DFT results

MoRu2Co3 (P3m1) by MACE-MPA-0 (machine-learned potential) → frequency of the lowest Γ-point optical mode (negative values denote imaginary frequencies) 68.88 cm^-1